Calculated properties

According to a mean-field microkinetic model on r²SCAN+rVV10//rev-vdW-DF2 (worse than guessing on published processes), thermal Mo ALD (Mo(N(CH3)2)4 + Si2H6) on Mo(111) (doses: 10 Pa for 2 s then 100 Pa for 10 s, with 5 s purges) (remark: this model missed its lab check; the model has no sink for the precursor's carbon, so any that stays limits growth; saturation is unsure, as dense layers rebuild the surface; no growth of Mo, with solid SiC favoured; that may be false, as this functional puts deposition too far uphill) has a net Mo loading per cycle at T = 300 °C of 0.00 atoms/nm² and a net Mo loading per cycle at T = 400 °C of 0.00 atoms/nm². According to a mean-field microkinetic model on optB88-vdW//rev-vdW-DF2 (worse than guessing on published processes), thermal ALD of MoSi2 films on a (10-11)-oriented, Si-terminated hexagonal MoSi2 substrate by successive exposures to Mo(CO)6 and SiH2I2 (doses: 10 Pa for 2 s then 100 Pa for 10 s, with 5 s purges) (remark: this model missed its lab check; the model has no sink for the precursor's carbon, so any that stays limits growth; saturation is unsure, as dense layers rebuild the surface; no growth of MoSi2; that may be false, as this functional puts deposition too far uphill) has a net Mo loading per cycle at T = 400 °C of 0.00 atoms/nm² and a net Si loading per cycle at T = 400 °C of 0.00 atoms/nm². According to a mean-field microkinetic model on rev-vdW-DF2 (worse than guessing on published processes), MoO2Br2/SiH3CH3 thermal ALD of Mo5Si3 (MoO2Br2 dosed first) on Si-terminated Mo5Si3(110) (doses: 10 Pa for 2 s then 100 Pa for 10 s, with 5 s purges) (remark: this model missed its lab check; some by-products' volatility is assumed; saturation is unsure, as dense layers rebuild the surface; no growth of Mo5Si3, with solid SiO2 favoured; that may be false, as this functional puts deposition too far uphill) has a net Mo loading per cycle at T = 300 °C of 0.00 atoms/nm², a net Si loading per cycle at T = 300 °C of 0.00 atoms/nm², a net Mo loading per cycle at T = 400 °C of 0.00 atoms/nm² and a net Si loading per cycle at T = 400 °C of 0.00 atoms/nm².